When a (100) film of Ir4Al (about 9 Å thick ({310} on the underlying cubic axes)) is calculated with HSE06 hybrid DFT, the work function Φ is 4.8 eV.
We ran DFT (PBEsol) on Cd incorporated on the In sublattice (site 4 of 7) in In7P2Sb5 in Cm, #8 (1 in 21) and found that its calculated E_LUMO − E_HOMO is 0.000 eV.
When a neutral missing Y atom (4-fold site) in Y5Ir4In in P4/mmm, #123 (40-atom cell, from the pure elements) is calculated with r2SCAN meta-GGA, the E_form is 3.3 eV.
When a neutral Sb vacancy in SrCa8Sb6 in R-3 (30-atom cell, from the pure elements) is calculated with HSE06 hybrid DFT, the E_form is 4.0 eV.
We ran DFT (PBEsol) on the Cs2TeCl4Br2(100) surface in I4/mmm, #139 (15.1 Å film) and found that its ionization energy is 6.3 eV.
When Pt incorporated on the Ir sublattice in Ca2IrNiO6 in C2/m, #12 (1 in 4) is calculated with DFT (PBEsol) (remark: doubtful), the substitution energy is 0.9 eV.
When Y4Ag in I4/mmm, #139 is calculated with WC (remark: doubtful: it includes the strain energy of another functional's geometry), the formation energy from the elements is -0.1 eV/atom.
When a neutral Sr-on-Au antisite in SrPd3Au2 in P6/mmm (36-atom cell) is calculated with r2SCAN meta-GGA, the mean radial displacement of the defect's first coordination shell (positive outward) is 0.100 Å and the maximum host-atom displacement Δr_max is 0.216 Å.
When In2Ga2PSb3 in P3m1, #156 is calculated with PET-OMat-S (machine-learned potential) (remark: without LO-TO splitting), the maximum zone-center phonon frequency (no LO-TO splitting) is 311 1/cm.
We ran r2SCAN meta-GGA on Ga incorporated on the Si sublattice in MgCu2SiS4 in I-42m, #121 (1 in 4) and found that its substitution energy is 0.3 eV.
When TaNb5As2P4 in Cm is calculated with r²SCAN+SOC, the density of states N(E) averaged over approximately EF ± 0.4 eV is 0.219 states/eV per atom.
When Ti2Se3 in R-3, #148 is calculated with mBEEF, the density of states N(E) averaged over approximately EF ± 0.4 eV is 0.643 states/eV per atom.